Calculated properties

BiAlO3 (space group #161), fixed BiFeO3 cell by DFT-PBEsol (remark: doubtful) -> electron effective mass 0.42 m_0
La3AsS3 (space group P21/m) by DFT-PBEsol -> elastic Debye temperature θD 257.2 K